DFT results

Crystal  Space group  Method  E_form [eV/atom]
La6RhPt5  C2/m  DFT (r2SCAN)  -1.15
monoclinic K₂TeClF₅  P2₁/c, no. 14  DFT (r2SCAN)  -2.50